According to DFT-r2SCAN, orthorhombic PdRh₃Sn₂ [Cmmm] has a CIE 1976 lightness of 80, an a* of 1, a CIELAB b* of 1 and a chroma (C*_ab) of 2. According to DFT-r2SCAN, monoclinic O₄SbSc [P2₁/c] has an elastic constant C11 of 307 GPa, an elastic constant C12 of 154 GPa, an elastic constant C13 of 128 GPa, an elastic constant C22 of 254 GPa, an elastic constant C23 of 142 GPa and an elastic constant C33 of 368 GPa.